First-principles data

Q: What does PET-OMat-S (machine-learned potential) give for Al1 Ge1 Mo1 (P3_212)?
A: The average volume per atom is 15.2 A^3/atom.

Task: estimate the r2SCAN result for oP10-chromium tetraboride.
Answer: average DOS within approximately ±0.4 eV of the Fermi level 0.108 states/eV per atom

Task: estimate the LDA result for the neutral point defect Va_Sc (site 2 of 2) in ordered Sc0.75Al0.25N (C2/m) (32-atom cell, from the pure elements) (remark: doubtful: it includes the strain energy of another functional's geometry).
Answer: formation energy E_f 9.60 eV

Task: estimate the PBE result for the (100) Al1 As1 Ga2 Sb2 surface (Imm2) (6.4 Å film).
Answer: average distance from each atom to its closest neighbor 2.590 angstrom, vertical distance between the film's topmost and bottommost nuclei 4.937 angstrom and shortest nearest-neighbor distance 2.472 angstrom

Task: estimate the PBE result for the (110) face-centered cubic metallic rhodium surface (5.3 Å film) (remark: doubtful: it includes the strain energy of another functional's geometry).
Answer: surface formation energy 2.53 J m-2

Task: estimate the LDA result for the (010) Ag1 Hf1 Rb1 Te3 surface (P2_1/m) (8.3 Å film).
Answer: computed bandgap energy 1.13 eV

Q: What does r2SCAN give for the (111) L12 Ni3Fe surface (Pm-3m) (8.1 Å film) (remark: doubtful)?
A: The spin polarisation of the electronic states near the Fermi level is -53.39 %.

Task: estimate the PBEsol result for the (100) surface of CoCuGe2 (Pmn21) (8.7 Å film).
Answer: surface formation energy 1.58 J m-2